DFT results

Formula  Symmetry  System  Method  Remark  Result
sapphire (Al2O3)  -  N_O–Y_Al complex, ground-state structure at each charge state q  HSE06  the supercell may bias an open shell's anisotropy; not checked against measurements  strain derivative of the formation energy in charge state 0 under tensile biaxial strain in the (001) plane -477 meV/%; dE_f/dε for uniaxial stress ∥ [100] (ε > 0 in tension, q = 0, min. over orientations) -173 meV/%; rate of change of the formation energy with uniaxial-stress tensile strain along [100], q = 0, highest value over orientations -162 meV/%
ZrSiO4  I41/amd  Al on Si's site next to N on O's site, in its lowest form at each charge  r²SCAN  the supercell may bias an open shell's anisotropy; not checked against measurements  linear strain dependence of the formation energy under in-plane biaxial tension on (001), defect charge +3, Fermi level pinned at the valence band edge -189 meV/%; strain derivative of the defect formation energy for uniaxial stress along [100] (tensile strain positive), charge state +3, E_F at the VBM, minimum over defect orientations -111 meV/%; upper limit over orientations of the formation energy vs. tensile strain slope, uniaxial stress along [100], charge +3, Fermi energy at the valence band edge -70 meV/%
beta-Ga2O3  C2/m  Ca_Ga–Sn_Ga complex, ground-state structure at each charge state q  DD-r²SCAN  the supercell may bias an open shell's anisotropy; not checked against measurements  linear strain dependence of the formation energy under in-plane biaxial tension on (001), defect charge +1, Fermi level pinned at the valence band edge -335 meV/%; formation energy strain slope, uniaxial tension ∥ [100], q = +1, E_F − E_VBM = 0 -68 meV/%
rutile GeO2  -  Tc_Ge, ground-state structure at each charge state q  DD-r²SCAN  the supercell may bias an open shell's anisotropy; not checked against measurements  linear strain dependence of the formation energy under in-plane biaxial tension on (001), defect charge +2, Fermi level pinned at the valence band edge -75 meV/%; formation energy strain slope, uniaxial tension ∥ [100], q = +2, E_F − E_VBM = 0 -20 meV/%
baddeleyite-type HfO2  -  C_O–W_Hf complex, ground-state structure at each charge state q  DD-r²SCAN  the supercell may bias an open shell's anisotropy; not checked against measurements  linear strain dependence of the formation energy under in-plane biaxial tension on (001), defect charge -2, Fermi level pinned at the valence band edge -100 meV/%; formation energy strain slope, uniaxial tension ∥ [100], q = -2, E_F − E_VBM = 0 -135 meV/%
B1 MgO  -  vanadium atom occupying a Mg lattice site, ground-state structure at each charge state q  r²SCAN  the supercell may bias an open shell's anisotropy; not checked against measurements  linear strain dependence of the formation energy under in-plane biaxial tension on (001), defect charge +1, Fermi level pinned at the valence band edge -7 meV/%; formation energy strain slope, uniaxial tension ∥ [110], q = +1, E_F − E_VBM = 0 -3 meV/%
β-Si3N4  -  C_Si–Hf_Si complex, ground-state structure at each charge state q  HSE06  the supercell may bias an open shell's anisotropy; not checked against measurements  linear strain dependence of the formation energy under in-plane biaxial tension on (001), defect charge -1, Fermi level pinned at the valence band edge -270 meV/%; strain derivative of the defect formation energy for uniaxial stress along [100] (tensile strain positive), charge state -1, E_F at the VBM, minimum over defect orientations -289 meV/%; upper limit over orientations of the formation energy vs. tensile strain slope, uniaxial stress along [100], charge -1, Fermi energy at the valence band edge 58 meV/%
monoclinic ZrO2  P21/c  Nb_Zr–Sc_Zr complex, ground-state structure at each charge state q  DD-r²SCAN  the pair may not be bound; the supercell may bias an open shell's anisotropy; not checked against measurements  linear strain dependence of the formation energy under in-plane biaxial tension on (001), defect charge -2, Fermi level pinned at the valence band edge -81 meV/%; formation energy strain slope, uniaxial tension ∥ [100], q = -2, E_F − E_VBM = 0 -101 meV/%
cuprite (Cu2O)  -  Cl_O–Cl_O complex, ground-state structure at each charge state q  DD-r²SCAN  the supercell may bias an open shell's anisotropy; not checked against measurements  minimum dE_f/dε over defect orientations for biaxial tensile strain in the (001) plane, q = -1, E_F at the VBM -4 meV/%; max. slope of formation energy vs. (001) biaxial tensile strain across orientational variants of the defect, q = -1, E_F = VBM 39 meV/%; strain derivative of the defect formation energy for uniaxial stress along [110] (tensile strain positive), charge state -1, E_F at the VBM, minimum over defect orientations -42 meV/%; upper limit over orientations of the formation energy vs. tensile strain slope, uniaxial stress along [110], charge -1, Fermi energy at the valence band edge 64 meV/%